First-principles data

Q: What does transition-state theory on HSE06-D3(BJ)//r2SCAN+rVV10 give for the reaction O-H* + SiMe3Cl → O-SiMe3* + HCl (SiMe3Cl = chlorotrimethylsilane) on SiOCH, modeled as methylated amorphous SiO2 with 2.8 Si-CH3 and 1.4 OH per nm² (1.45 nm² cell, gas at 10 Pa) (remark: not checked against measurements; one patch of a glass that a learned potential made; the slab may have a lower form)?
A: The Arrhenius activation energy of desorption of the gaseous product (250 °C) is 0.28 eV and the log10 of the rate constant of desorption of the gaseous product in s⁻¹ (250 °C) is 12.2.